According to r²SCAN shifted to the HSE06 gap, Na$_{2}$PuS$_{4}$Sr (space group P2/m) has a calculated onset above band gap of 0.30 eV, an onset of direct absorption at 10 per μm of 2.17 eV, a direct absorption at 589 nm of 7.9 per μm and an efficiency of an ideal solar cell 0.5 μm thick by direct absorption of 21.2 %.
According to r²SCAN+rVV10 shifted to the HSE06 gap, Ge$_{2}$PtSe$_{2}$Te$_{2}$ (space group C2/m) has a calculated onset above band gap of 0.13 eV, an onset of direct absorption at 10 per μm of 1.27 eV, a direct absorption at 589 nm of 61 per μm and an efficiency of an ideal solar cell 0.5 μm thick by direct absorption of 10.3 %.
At the r²SCAN shifted to the HSE06 gap level, AuKP$_{2}$ (space group C2/c) shows a calculated onset above band gap of 0.77 eV, an onset of direct absorption at 10 per μm of 2.74 eV, a direct absorption at 589 nm of 3.4 per μm and an efficiency of an ideal solar cell 0.5 μm thick by direct absorption of 12.3 %.
At the r²SCAN+rVV10 shifted to the HSE06 gap level, Br$_{2}$F$_{8}$Mn (space group P$\bar{1}$) shows a calculated onset above band gap of 0.75 eV, an onset of direct absorption at 10 per μm of 2.85 eV, a direct absorption at 589 nm of 0.00 per μm and an efficiency of an ideal solar cell 0.5 μm thick by direct absorption of 5.4 %.